Simulation summary

## gaseous Mo(NtBu)(NMe2), name: (tert-butylimido)(dimethylamido)molybdenum
G0W0@ωB97X-D3(BJ)//ωB97X-D3(BJ) results
remark: not checked against measurements
ionization energy of occupied level 7, counted from the highest, degenerate levels grouped: 9.2 eV
ionization energy of occupied level 8, counted from the highest, degenerate levels grouped: 9.5 eV
ionization energy of occupied level 9, counted from the highest, degenerate levels grouped: 9.9 eV
ionization energy of occupied level 10, counted from the highest, degenerate levels grouped: 11.1 eV
ionization energy of occupied level 11, counted from the highest, degenerate levels grouped: 11.3 eV
ionization energy of occupied level 12, counted from the highest, degenerate levels grouped: 12.0 eV

## gaseous RuMe2, name: dimethylruthenium
G0W0@ωB97X-D3(BJ)//ωB97X-D3(BJ) results
remark: not checked against measurements
ionization energy of occupied level 7, counted from the highest, degenerate levels grouped: 10.4 eV
ionization energy of occupied level 8, counted from the highest, degenerate levels grouped: 10.7 eV
ionization energy of occupied level 9, counted from the highest, degenerate levels grouped: 13.5 eV
ionization energy of occupied level 10, counted from the highest, degenerate levels grouped: 13.8 eV
ionization energy of occupied level 11, counted from the highest, degenerate levels grouped: 21.3 eV

## gaseous MoO2Br2, name: dibromodioxomolybdenum
G0W0@ωB97X-D3(BJ)//ωB97X-D3(BJ) results
remark: not checked against measurements
ionization energy of occupied level 7, counted from the highest, degenerate levels grouped: 14.1 eV
ionization energy of occupied level 8, counted from the highest, degenerate levels grouped: 14.5 eV
ionization energy of occupied level 9, counted from the highest, degenerate levels grouped: 14.8 eV
ionization energy of occupied level 10, counted from the highest, degenerate levels grouped: 15.2 eV
ionization energy of occupied level 11, counted from the highest, degenerate levels grouped: 15.6 eV
ionization energy of occupied level 12, counted from the highest, degenerate levels grouped: 24.8 eV

## gaseous PtCl3, name: platinum trichloride
G0W0@ωB97X-D3(BJ)//ωB97X-D3(BJ) results
remark: not checked against measurements
ionization energy of occupied level 7, counted from the highest, degenerate levels grouped: 11.8 eV
ionization energy of occupied level 8, counted from the highest, degenerate levels grouped: 11.8 eV
ionization energy of occupied level 9, counted from the highest, degenerate levels grouped: 12.5 eV
ionization energy of occupied level 10, counted from the highest, degenerate levels grouped: 12.8 eV
ionization energy of occupied level 11, counted from the highest, degenerate levels grouped: 13.2 eV
ionization energy of occupied level 12, counted from the highest, degenerate levels grouped: 13.2 eV